Computed values

compound  space group  case  theory  remark  result
amorphous HfO2 with 6.7 OH per nm²  -  Hf(NO3)4 adsorbed, 1.19 nm² cell  transition-state theory on ωB97M-V//r²SCAN+rVV10  not checked against measurements; a lower, reacted state exists; one patch of a glass that a learned potential made  Arrhenius activation energy of molecular desorption at 250 °C 2.46 eV; log10[k_des,mol (s⁻¹)] at 150 °C -8.7; log10[k_des,mol (s⁻¹)] at 250 °C -3.1; log10[k_des,mol (s⁻¹)] at 350 °C 0.7; log10[k_des,mol (s⁻¹)] at 450 °C 3.5
O_i defect in amorphous Ga-Zn oxide, cation ratio Ga:Zn = 2:1  -  at a site where it rests at charge 0 as a peroxide ion, with O bonded to Ga at 1.89 Å, Ga at 2.00 Å, Zn at 2.45 Å, and O bonded to Zn at 1.97 Å, Ga at 2.07 Å  HSE  a learned potential made the glass; not checked against measurements, and a related check on crystals missed; a single hole may be bound too weakly; one site in one model  (0/−1) defect level below the bottom of the conduction band 0.95 eV; (−1/−2) defect level below the bottom of the conduction band 1.92 eV; (0/−1) defect level above the top of the valence band 2.33 eV; (−1/−2) defect level above the top of the valence band 1.36 eV
subsurface interstitial H under the Rh(111) surface  -  the most weakly bound atom of an adsorbed layer of 14.2 H atoms/nm² (8 per cell), with the others left on the surface, most stable site 2.15 to 4.3 Å deep  RPBE on rescaled rev-vdW-DF2 geometries  the same calculation in rev-vdW-DF2 missed its lab check on pure metals  energy referenced to hydrogen adsorbed on the surface 0.69 eV
Ru(0001) (clean surface)  -  reaction [C2F3O2]* + Ru(tmm)(CO)3 → [C2F3O2]Ru(tmm)(CO)2* + CO (Ru(tmm)(CO)3 = tricarbonyl(trimethylenemethane)ruthenium) at a full inhibitor layer of CF3COOH (bound by CF3COOH → C2O2F3* + ½ H2; 6.3 per nm²), less one molecule per cell,, 1.57 nm² cell  optB88-vdW//r²SCAN+rVV10  not checked against measurements; the separated products may be too high  reaction energy between isolated reactants and isolated products 2.06 eV
underdense amorphous InGaZnO4 of density 5.53 g/cm³  -  In atom (neighbours O at 2.07, 2.08, 2.16 and 2.17 Å; nearest metal Zn at 3.09 Å; 1.92 Å from the defect) at an O vacancy (charge +1; the missing O was bonded to 2 In and 1 Ga; nearest metals Ga at 1.9 Å, In at 1.9 Å, In at 2.5 Å, Zn at 3.2 Å and In at 3.5 Å)  HSE06 on r²SCAN geometries  not checked against measurements; a learned potential made the glass; this method's Ga and In couplings were 30 to 70% too small in two measured radicals; the isotropic part lacks core polarization; this form is never the stable one in HSE06  isotropic hyperfine constant A_iso of ¹¹⁵In 996 MHz; principal ¹¹⁵In hyperfine coupling constant of least magnitude 937 MHz; ¹¹⁵In HFCC (intermediate-magnitude principal component) 941 MHz; largest-magnitude principal value of the ¹¹⁵In hyperfine tensor 1112 MHz
hydroxylated α-Al2O3(0001) slab bearing 15.3 bridging OH per square nanometer of surface  -  band of the bend of OH bonded to two Al (2 modes per cell) at the reacting site after the step O-H* + SiH2Cl2 → O-SiH2Cl* + HCl, 1.4 nm² cell  r²SCAN+rVV10  such values missed their lab check in r2SCAN+rVV10; the product may have lower forms; less sure, as it couples to atoms that were held  intensity-weighted centroid of the harmonic frequencies 854 cm^-1; harmonic frequency with H replaced by D 664 cm^-1
reaction AlH2(Me-amd)* → AlH(Me-amd)* + H* on Al/Co-terminated CoAl(110)  -  Me-amd: N,N'-dimethylacetamidinate  r²SCAN+rVV10//rev-vdW-DF2  the same calculation in rev-vdW-DF2 missed its lab check; the slab's lower magnetic state isn't used  forward activation barrier from the adsorbed reactant 0.04 eV; ETS − E(gas-phase reactant) -4.21 eV
hydrogenated amorphous silicon carbide (a-SiC:H, 42 at.% H, Si40C44H60 cell)  -  one triplet O2 molecule, at one cell's lowest site, centred 2.92 Å from the nearest atom of the undisturbed glass, closest contact O to H 2.63 Å, at rest  r²SCAN+rVV10  the glass is a bond-switching model; the search can miss sites where the gas takes an electron or reacts  atoms-in-molecules (AIM) net molecular charge -0.03 e; fraction of the gas-phase spin moment remaining localized on the molecule 0.99; molecular bond length d 1.226 Å; maximum displacement d_max of any glass atom 0.04 Å; ΔE_strain of the amorphous host 0.00 eV
aqueous Ga-As scission with H3PO4 as the etching species (Ga(OH)2(H2O)-AsH2 cluster for GaAs)  -  1 further explicit water, etchant at 1 mol/L, a path on which the metal first binds the new group  r²SCAN-D4/SMD//B3LYP-D4  this method missed its lab check; a structure keeps a stray imaginary mode; includes the metal's uptake of water; the metal may hold too few waters  G_rel of the reactant complex (RC) at 25 °C, with the infinitely separated reactants set to zero -34.8 kJ mol⁻¹
one added water molecule (whole or as two hydroxyls) in amorphous In-Ga-Zn oxide (In:Ga:Zn = 5:1:3)  -  Fermi level at the conduction band minimum, against water vapour  r²SCAN  a learned potential made the glass; not checked against measurements, and a related check on crystals missed; without dispersion  standard deviation over sites beside voids of the formation energy (charge 0, as two hydroxyls) 0.35 eV; standard deviation over sites beside voids of the formation energy (charge 0, as a whole molecule) 0.27 eV
MoF5(g) + 5/8 Si2H6(g) = Mo(s) + 5/4 SiF4(g) + 15/8 H2(g)  -  -  RPBE//rev-vdW-DF2  this method missed its lab check, putting depositions too far uphill  reaction energy from total electronic energies -5.19 eV; ΔG at 200 °C with each gas at 1 bar -5.69 eV; ΔG at 300 °C with each gas at 1 bar -5.78 eV; ΔG at 400 °C with each gas at 1 bar -5.88 eV
the hcp Ru(0001) / ThSi2-type LaSi2(100) junction  -  listed from the bottom up, matched at 30:3 surface cells, strained by up to 1.5%, each crystal's close-packed rows turned from the last one's by 26°  RPBE  the same calculation in r2SCAN missed its lab check; an idealized interface  Wad of the Ru/LaSi2 interface with Ru below 2.43 J m⁻²
amorphous SiO2 with 4.1 OH per nm²  -  reaction C2H3O2* + NH3 → AcOH + NH2* at a full inhibitor layer of acetic acid (bound by AcOH + OH* → C2H3O2* + H2O; 3.4 per nm²), 1.45 nm² cell, gas at 10 Pa  transition-state theory on r²SCAN+rVV10  this method missed its lab check on layers' densities and losses; a higher saddle may lie on the way; one patch of a glass that a learned potential made; the slab has a lower form  Arrhenius activation energy of the reaction from the adsorbed state at 250 °C 0.71 eV; log10 of the pre-exponential factor for the reaction from the adsorbed state in s⁻¹ at 250 °C 11.0; log10 of the rate constant from the adsorbed state in s⁻¹ at 250 °C 4.2; common logarithm of the rate coefficient for the reverse process (per second) at 250 °C 8.3; decadic logarithm of the reaction probability per incident molecule at 250 °C -7.3
the second transition state in the aqueous cleavage of the Y-O bond of YF2(H2O)-OY(OH)2(H2O) (a cluster model of Y2O3) by F⁻  -  3 further explicit waters, etchant at 1 mol/L, a path on which the metal first binds the new group; at this point: 2 H transfers  B3LYP-D4/C-PCM  -  Y–O(leaving group) distance 2.440 Å; unsigned wavenumber of the imaginary mode 1081 cm^-1
In2O3 (amorphous)  -  In atom (bonded to 7 O at 2.18 to 2.42 Å), defect-free, quenched sample 1  r²SCAN  such values missed their lab check, which had only other elements; a learned potential made the glass  ¹¹⁵In quadrupolar coupling constant C_Q -144 MHz; ηQ 0.49
an isolated pair of neutral Ar and Mo atoms  -  lowest electronic state found, classical scattering by the repulsive part of the potential, by centre-of-mass energy  scalar-relativistic LDA  not checked against measurements  transport cross-section σtr at E = 100 eV 4.02 Å²; transport cross-section σtr at E = 300 eV 2.43 Å²; transport cross-section σtr at E = 1000 eV 1.25 Å²; transport cross-section σtr at E = 3000 eV 0.603 Å²
W(110) with adsorbed CF4  -  -  r²SCAN+rVV10//rev-vdW-DF2  the same calculation in rev-vdW-DF2 missed its lab check  E_ads (negative if bound) -0.21 eV; formation energy (gas-phase references: HF, CH4, H2) 2.32 eV
organosilicate glass (SiCOH) with two methyl groups to three Si (modelled as Si27C18O45H54)  -  one HCl molecule, at one cell's lowest site, centred 2.73 Å from the nearest atom of the undisturbed glass, closest contact H to O 1.92 Å  rev-vdW-DF2 on r²SCAN+rVV10 geometries  not checked against measurements; the glass is a bond-switching model  solution energy (relative to the free gas, negative if bound) -0.51 eV
H_i defect in amorphous In-Ga oxide, cation ratio In:Ga = 1:5  -  180-atom sample no. 1  DD-PBE0 + transition-state theory with r²SCAN prefactors  a learned potential made the glass; the activation energy is too high, to judge by measurements  log D (base 10, D in cm²/s) at 100 °C with EF pinned at the CBM and trapping in the -1 charge state -22.2; log D (base 10, D in cm²/s) at 200 °C with EF pinned at the CBM and trapping in the -1 charge state -17.7; log D (base 10, D in cm²/s) at 300 °C with EF pinned at the CBM and trapping in the -1 charge state -14.8; log D (base 10, D in cm²/s) at 400 °C with EF pinned at the CBM and trapping in the -1 charge state -12.8
gaseous CH2F  -  name: fluoromethyl radical  PBE0-D3(BJ)//ωB97X-D3(BJ)  this method's mean absolute error is over its lab check's limit  adiabatic electron affinity (AEA) 0.01 eV
single Cr atom on free-standing graphene with a six-atom vacancy (one ring removed) whose 6 edge atoms are each terminated by one F  -  -  r²SCAN+rVV10  this method missed its lab check; a lower state that displaces an atom of the sheet isn't counted  E_sheet + E_free atom − E_sheet+atom at the most stable site 0.49 eV; energy change on moving one Cr atom from the bulk to its most stable site 3.25 eV; energy change from an adatom on the pristine sheet to the most stable site -0.08 eV
GaAs  F-43m  C on Ga's site at the As core of the 30° Shockley partial, Burgers vector 1/6⟨112⟩, line along ⟨110⟩, glide plane (111), core structure: glide set, with its core atoms paired along the line, one defect per 16.0 Å of line  r²SCAN  -  nearest-neighbor distance of C at the dislocation core, charge state 0 1.96 Å; q_Löwdin(C) at the dislocation core, defect charge q = 0 -0.51 e; Hirshfeld μ(C), core site, charge state 0 0.49 μ_B; distance of the lowest-energy site from the dislocation core centre, charge state 0 3.3 Å; excess Voronoi volume, in the undecorated dislocation core, of the lowest-energy site for defect charge 0 0.1 %
a-Ga-Zn-O (cation ratio Ga:Zn = 5:1)  -  O atom (bonded to 2 Ga and 1 Zn; 3.67 Å from the defect) at an O vacancy (charge +2; the missing O was bonded to 4 Ga; nearest metals Ga at 1.9 Å, Ga at 2.1 Å, Ga at 2.2 Å, Ga at 2.4 Å and Ga at 3.6 Å)  r²SCAN  such values missed their lab check; a learned potential made the glass  nuclear quadrupole coupling constant C_Q of ¹⁷O 5.60 MHz; ηQ 0.70
Si-I  -  Se substitutional complexed with a Sn substitutional, charge +2, atom: Si with 3 Si at 2.34 to 2.36 Å and 1 Se at 2.48 Å, 2.5 Å from the defect  HSE06 ΔSCF on r²SCAN geometries  such values missed their lab check; one k-point can split like atoms by about 0.3 eV; the frozen core may make Si's shifts 10 to 20% too large  Si 2p core-level binding energy shift from the defect-free crystal 1.52 eV